Calculated properties

With rev-vdW-DF2, we obtain for Cd(In) (site 3 of 5) in In5Ga3Se5S3 in #8 (x_Cd = 10%) (remark: doubtful) a total magnetization of the cell of 0.340 μB and a largest on-site spin moment of 0.019 μB. With HSE06, we obtain for a 2D form of Co2NiTe6 in #162 (1 layer thick) (remark: doubtful: it includes the strain energy of another functional's geometry) a formation enthalpy of -0.2 eV per atom. Calculations on Sc2IrNi2Pt in #12 with SOGGA (remark: doubtful: the cell and its end members may not have kept one structure) yield a mixing enthalpy with respect to R-3m Sc2IrNi3 and R-3m Sc2IrPt3 of -52.81 meV atom⁻¹. With HSE06, we obtain for Ga(Sn) in In3Sn in #123 (substitution level 1/8) (remark: doubtful) an average DOS within approximately ±0.4 eV of the Fermi level of 0.418 states/eV per atom. With r2SCAN, we obtain for the (100) surface plane of InAlPAs in #31 (film 6.1 angstroms in thickness) an average nearest-neighbour interatomic distance of 2.408 Å, a slab thickness d between the centres of the outermost atoms of 4.567 Å and a shortest interatomic distance of 2.308 Å. Calculations on a (10-10) film of Mg2Eu (about 11 Å thick, with Sr for the outermost Eu) with BEEF-vdW yield a workfunction of 3.0 eV. Calculations on the (100) surface of IrAu2Zn5 in I4/mmm (6.0 Å film) with r2SCAN (remark: doubtful: the cells may differ in a second way, such as a distortion that only some of them made, so their differences needn't come from the stated change) yield a surface energy γ of 1.2 J/m^2. Calculations on Ti substituting for Zr (13-fold site) in Fe2Zr3Si4 in C2/m (1 in 9) with SOGGA yield an average DOS within approximately ±0.4 eV of the Fermi level of 0.580 states/eV per atom. Calculations on the (010) surface plane of BaCaSi in #62 (film 5.0 angstroms in thickness) with r2SCAN yield an average nearest-neighbour interatomic distance of 3.012 Å, a slab thickness d between the centres of the outermost atoms of 3.359 Å and a shortest interatomic distance of 2.905 Å. With HSE06, we obtain for Br(Se) in Cu2CdSnS2Se2 in #5 (substitution level 1/8) a substitution energy of 0.7 eV. Calculations on a neutral S vacancy (site 2 of 6) in NbSnPtS6 in P3m1 (36-atom cell, from the pure elements) with rev-vdW-DF2 (remark: doubtful: it includes the strain energy of another functional's geometry) yield a formation enthalpy of 1.3 eV. With HSE06, we obtain for La2RuNi3Si4 in P-4m2 a K0 of 134 GPa.